First-principles data

[PET-OMAD-S (machine-learned potential)] Ti4N (space group Pm-3m): Voigt–Reuss–Hill shear modulus = 63.81 GPa, aggregate Young's modulus Y (VRH) = 167.9 GPa, second-order elastic constant C11 = 215.7 GPa, second-order elastic constant C12 = 120.0 GPa, second-order elastic constant C44 = 77.39 GPa, Hill-averaged Poisson ratio = 0.316
[PET-OMat-S (machine-learned potential)] MnCuFeGe3 (space group Imma): Voigt–Reuss–Hill shear modulus = 67.55 GPa, aggregate Young's modulus Y (VRH) = 170.1 GPa, max. Γ phonon freq. (computed cell) = 330.2 1/cm, Mn2FeGe3–Cu2FeGe3 mixing energy (Cmmm endmembers as reference) = 10.61 meV/atom, Hill-averaged Poisson ratio = 0.259, longitudinal acoustic velocity (polycrystalline average) = 5.349 km/s
[MACE-MPA-0 (machine-learned potential)] Ba6PdAg5 (space group Cmmm): Voigt–Reuss–Hill shear modulus = 10.99 GPa, aggregate Young's modulus Y (VRH) = 28.13 GPa, Hill-averaged Poisson ratio = 0.280, longitudinal acoustic velocity (polycrystalline average) = 2.464 km/s, polycrystalline transverse sound velocity = 1.362 km/s, θD from elastic constants = 139.0 K
[PET-OMat-S (machine-learned potential)] Zr2Ru3NiSiGe2 (space group Pm): Voigt–Reuss–Hill shear modulus = 67.61 GPa, aggregate Young's modulus Y (VRH) = 179.4 GPa, max. Γ phonon freq. (computed cell) = 390.1 1/cm, Hill-averaged Poisson ratio = 0.327, longitudinal acoustic velocity (polycrystalline average) = 5.564 km/s, polycrystalline transverse sound velocity = 2.822 km/s